First-principles data

Calculations on MnZnSe2 (space group P-4m2) with r²SCAN+rVV10 (remark: not the ground state) yield a CBM effective mass of 0.78 m0.
With PBEsol, we obtain for AlGaV2O8 (space group C2/m, No. 12) (remark: without LO-TO splitting) a top zone-centre optical mode of 963 cm⁻¹.
Calculations on CaPtGaAl2 (space group I4mm) with PBEsol yield a mean atomic volume of 18.9 A^3/atom.
With PET-MAD-S 1.6 (machine-learned potential), we obtain for Ca2Ag5AuGa4 (space group Immm, No. 71) a bulk modulus K of 76 GPa.
Calculations on Mo3Rh2Cu3 (space group Amm2, No. 38) with PET-MAD-S 1.6 (machine-learned potential) (remark: doubtful: it relaxed to a cell whose proportions differ from the given one's by over 8%) yield a VRH shear modulus G of 30.33 GPa, an aggregate Young's modulus Y (VRH) of 86.33 GPa, a ν_VRH of 0.423, a longitudinal sound speed in the polycrystalline material of 4.702 km/s, a polycrystalline shear wave velocity of 1.718 km/s and a Debye temperature derived from elastic moduli of 242.0 K.
Calculations on K2Be2PAs (space group P-6m2, No. 187) with PBEsol yield a CBM effective mass of 0.42 m0.
Calculations on BaRuAs (space group P4/nmm, No. 129) with HSE06 yield a calculated E_gap of 0.00 eV.
Calculations on Ba2HfFeO6 (space group Fm-3m, No. 225) with PBEsol (remark: doubtful) yield a bulk modulus K of 178 GPa.
Calculations on GaAlP2 (space group P-4m2) with HSE06 (remark: doubtful: it includes the strain energy of another functional's geometry) yield an enthalpy of formation of -0.62 eV per atom.
Calculations on MgIr2Ga (space group P4/mmm, No. 123) ((100) plane strained biaxially by +1.5%) with SCAN+rVV10 yield a mean atomic volume of 13.8 A^3/atom.
Calculations on indium oxide (In2O3) (space group R-3, No. 148) with PBEsol yield a lowest ω_opt(Γ) (< 0 if imaginary) of 107.7 cm⁻¹.
Calculations on MoSi2-type Au2Al with PBEsol yield an electronic DOS in a window of about ±0.2 eV centered on the Fermi energy of 0.235 states/eV per atom and an average vF of 11.56 10⁵ m/s.
Calculations on B6N5Sb (space group Pmm2, No. 25) with GFN1-xTB (tight binding) yield an electronic DOS in a window of about ±0.4 eV centered on the Fermi energy of 0.088 states/eV per atom.
Calculations on Zr3TaC (space group Pm-3m, No. 221) with LDA yield an electronic DOS in a window of about ±0.2 eV centered on the Fermi energy of 0.964 states/eV per atom.
Calculations on MgPb2Zn2Se5 (space group I-4m2, No. 119) with HISS yield a mean atomic volume of 29.1 A^3/atom.
With r²SCAN+rVV10+SOC, we obtain for Sn6STe5 (space group P-3m1) a mean atomic volume of 30.3 A^3/atom.